Simulation summary

1. Ti (space group P63/mmc), free-standing 0.45 nm thick (10-11) film, 4 atomic layers, both faces Ti-terminated and cut 0.37 Å above the next layer: RPBE on rescaled r²SCAN geometries DOS at E_F 0.194 states/(eV atom)
2. bare TiO2 anatase (101) surface, Cl atom (in Cl3Si; bonded to Si, and to Ti of the surface; one of 2 alike) of reacted SiCl4 (split into Cl3Si (on O and Ti) and Cl (on Ti)), coverage 0.86 per nm²: HSE06 ΔSCF on r²SCAN+rVV10 geometries (remark: not checked against measurements; other products may be lower) E_B(Cl 2p3/2) − E_B(Cl 2p3/2, Cl bonded to Si in SiCl4 gas) -1.05 eV